First-principles data

the gas-phase dissociation GaCl2(NHtBu) → GaCl2 + NHtBu by r2SCAN-D4//ωB97X-D3(BJ) (remark: not checked against measurements) -> bond strength (BDE, 0 K) 3.21 eV